DFT results

PtSSe (C2/m), +1.2% biaxial strain in the (100) plane
functional: vdW-DF-cx
volume per atom: 21 Å^3/atom

NaAgSe (Cmme)
functional: PBEsol
volume per atom: 27 Å^3/atom

MgCd2S3 (P-3m1), +3% biaxial strain in the (0001) plane
functional: LDA
volume per atom: 19 Å^3/atom

Rb3KS2 (P-4m2)
functional: WC
volume per atom: 37 Å^3/atom